Computed values

## Rb₂ZnGeTe₄ (110) surface (space group I4̄2m, No. 121)
r²SCAN results
ionization potential: 3.14 eV

## ScHf₅N₆ (space group C2/m, No. 12), aluminum in an interstitial position (Alᵢ)
r²SCAN results
total magnetic moment of the cell with one extra Al atom relative to the pristine cell: 0.00 Bohr magnetons

## Cr₄Al₁₃Si₄ (space group F4̄3m, No. 216)
r²SCAN results
mean atomic volume: 15.2 Å³/atom

## Th3AsTe3 (space group P21/m), (001) surface
r²SCAN results
Ead (intact H₂, r2SCAN): -0.18 eV

## Ca₄Mg₃H₁₄ (space group P6̄2m, No. 189)
r²SCAN results
K0: 50 GPa

## LiPtSb₂ (space group P3̄m1, No. 164)
r2SCAN+rVV10 results
crystal density: 8.78 g/cm^3
formation energy ΔEcp relative to the most competing phases: 44 meV per atom
cohesive energy per atom: 3.90 eV/atom
N(EF): 0.27 per eV per atom

## ordered Sc₀.₂₅Al₀.₇₅N (111̄) surface (space group Cm, No. 8)
r²SCAN results
surface formation energy: 1.91 J m⁻²

## Pt3Sn2 (space group Pnma)
r²SCAN results
crystal density: 14.58 g/cm^3
formation energy ΔEcp relative to the most competing phases: 83 meV per atom
cohesive energy per atom: 5.15 eV/atom
N(EF): 0.28 per eV per atom

## YCu₃Te₃ (space group R3̄, No. 148)
r2SCAN+rVV10 results
magnetic moment: 0.00 Bohr magnetons per atom

## Zr₃PbC (space group Cmcm, No. 63)
r2SCAN+rVV10 results
crystal density: 8.47 g/cm^3
formation energy ΔEcp relative to the most competing phases: -37 meV per atom
cohesive energy per atom: 6.45 eV/atom
N(EF): 0.45 per eV per atom

## Li₃V₅O₈ (space group R3̄m, No. 166)
HSE06 results
calculated lowest direct bandgap: 1.13 eV

## V4CrRu (space group P3m1)
r²SCAN results
mean atomic volume: 12.8 Å³/atom

## Cu₃Mn(BrO₃)₆ (space group P1̄, No. 2)
r²SCAN results
ΔHf: -0.04 eV/atom

## BGGSe (space group P1, No. 1)
r²SCAN results
magnetic moment: 0.00 Bohr magnetons per atom

## La₅Mn₅O₁₆ (space group P1, No. 1)
r²SCAN results
maximum local magnetic moment: 3.21 Bohr magnetons
magnetization: 0.68 T
abs(P(EF)): 100 %
E(lowest non-FM order) − E(FM): 15 meV per magnetic atom

## InNbO4 (space group P2/c)
HSEsol results
calculated lowest direct bandgap: 5.06 eV
crystal density: 6.40 g/cm^3
formation energy ΔEcp relative to the most competing phases: -56 meV per atom

## tritin octafluoride (space group P2₁/c, No. 14)
r2SCAN+rVV10 results
shear elastic modulus: 18 GPa
Young's modulus: 46 GPa

## Cu₂ZnGeTe₂S₂ (space group P1, No. 1)
r²SCAN results
K0: 66 GPa

## Fe₈Co₂Si (601) surface (space group C2/m, No. 12)
r²SCAN results
electron work function: 4.81 eV

## ScIrAs (space group P6̄2m, No. 189)
r²SCAN results
mean atomic volume: 16.4 Å³/atom

## Th₄Pd₁₅Zn (space group P4/mmm, No. 123)
r²SCAN results
mean atomic volume: 17.7 Å³/atom

## Hf5Ge2Sb2 (space group Cmce), (100) surface
the study of adsorption in HSE06+D4 (starting from r2SCAN's structures) results
adsorption energy of hydrogen from HSE06 with the D4 dispersion correction: -0.97 eV

## stannite Cu2CdSiTe4 (space group I-42m)
r²SCAN results
mean atomic volume: 28.0 Å³/atom

## InGaS3 (space group P61)
a search for surface states (r2SCAN+rVV10) results
remark: may differ on a face or cut of like energy
calculated extent of unoccupied surface states into the band gap: 0.00 eV
calculated extension of filled surface states into the gap from the valence band edge: 0.25 eV
calculated total in-gap energy width of surface states: 0.25 eV